With PBEsol0, we obtain for neutral hydrogen in an interstitial position (H(i)) in BaLa2RuO6 (space group R-3) (40-atom cell) a theoretical maximum gap around the Fermi energy of 2.252 eV, a theoretical energy gap between occupied and unoccupied states of 2.252 eV, a total spin magnetic moment of the cell of 7 Bohr magnetons and a largest local magnetic moment (spin contribution) of 1.377 Bohr magnetons.